DFT results

Formula & Symmetry & System & Functional & N(E) within ~0.2 eV of E$_F$ [states/eV per atom] \\
\hline
ScTiP(001) surface & P4/nmm & 14.1 Å slab & v2-sregTM & 0.803 \\